Computed values

PET-OMAD-S (machine-learned potential) run on (11-20) MgLaSc2Pd4 surface (R-3m, rhombohedral), thickness t = 9.1 Å finished: surface formation energy = 1.14 J/m²
optB88-vdW run on (11-20) TaVB4 surface (P6/mmm, hexagonal), thickness t = 4.6 Å finished: N(E) within ~0.2 eV of E_F = 0.454 states/eV per atom